Simulation summary

Li2Cr2O7·2H2O [C2/c, No. 15]; DFT (r2SCAN); Pugh's ratio B/G 1.98; longitudinal acoustic velocity 4.61 km s⁻¹; transverse sound velocity 2.53 km s⁻¹; average speed of sound 2.82 km s⁻¹; Debye characteristic temperature 382 K; minimum phonon thermal conductivity 1.1 W/(m·K)
Sn2Zn3Ir2 [P63/mmc, No. 194]; DFT (r2SCAN); partial DOS of Ir 5d states at EF per eV and Ir atom 0.49; partial DOS of Zn 3d states at EF per eV and Zn atom 0.013; partial DOS of Sn 5s states at EF per eV and Sn atom 0.075; partial DOS of Sn 5p states at EF per eV and Sn atom 0.49
AlGaMgS4 [I-4, No. 82]; hybrid DFT (HSE06); calculated Eg 4.23 eV
Ru3NbZr2 [Cmmm, No. 65]; DFT (r2SCAN); average Bader charge of Zr 1.54 e; average Bader charge of Nb 1.11 e; average Bader charge of Ru -1.40 e
RbNaAl2Cl8 [R-3]; r²SCAN+rVV10; Al–Cl nearest-neighbor distance 2.14 Å; Na–Cl nearest-neighbor distance 2.79 Å; Rb–Cl nearest-neighbor distance 3.55 Å
C4H7CdIN2OS2 [P21/c]; r²SCAN+rVV10; average Bader charge of I -0.51 e
GaSc4S3 [I4/mmm, No. 139]; DFT (r2SCAN); reflectivity (450 nm) 37 %; reflectivity (550 nm) 42 %; reflectivity (633 nm) 46 %; reflectivity (650 nm) 46 %
AgCu4Sr [Cmmm, No. 65]; DFT (r2SCAN); reflectivity (450 nm) 55 %; reflectivity (550 nm) 61 %; reflectivity (633 nm) 70 %; reflectivity (650 nm) 71 %
In2CuS4 [I-4, No. 82]; DFT (r2SCAN); Cu–S nearest-neighbor distance 2.28 Å; In–S nearest-neighbor distance 2.48 Å
Al2Fe3Ge [P63/mmc, No. 194]; DFT (r2SCAN); shortest Fe–Fe bond length 2.36 Å; Fe–Ge nearest-neighbor distance 2.39 Å; Fe–Al nearest-neighbor distance 2.74 Å
ZnBiBa2O5 [Cmc21, No. 36]; DFT (r2SCAN); real part of the dielectric constant at a wavelength of 633 nm 4.9; imaginary dielectric function ε2(633 nm) 0.81
BiMgTaO5 [Pbca]; DFT (r2SCAN); m*h,b 1.6 m₀; hole effective mass along the a axis 2.2 m₀; hole eff. mass (c direction) 3.8 m₀